DFT results

Compound, System, Functional, Remark, log10 of the reaction rate per free site in s⁻¹ from the gas at 1 Torr and 100 °C, log10 of the reaction rate per free site in s⁻¹ from the gas at 1 Torr and 200 °C, log10 of the reaction rate per free site in s⁻¹ from the gas at 1 Torr and 300 °C, log10 of the reaction rate per free site in s⁻¹ from the gas at 1 Torr and 400 °C
"OH-terminated α-cristobalite SiO₂(101), 4.9 single SiOH/nm²", "reaction O-GeMe3* + O3 → O-GeMe2(OOOMe)* (oxidant's insertion; following O-H* + GeMe4 → O-GeMe3* + CH4; the grafted Ge is bonded to one O of the surface), 1.63 nm² cell", transition-state theory on RPBE//r2SCAN+rVV10, not checked against measurements; its electronic state is in doubt; one determinant describes ozone poorly, -16.6, -12.7, -10.2, -8.4